Computed values

When Fe8Au (Immm) (no spin) is calculated with WC (remark: doubtful: it includes the strain energy of another functional's geometry), the energy relative to the ferromagnetically initialized state is 76.96 meV per Fe atom.
When tetragonal FeLa2BaS5 (I4/mcm) (non-spin-polarized) is calculated with MS-B86bl (remark: doubtful: it includes the strain energy of another functional's geometry), the energy relative to the ferromagnetically initialized state is 1187 meV per Fe atom.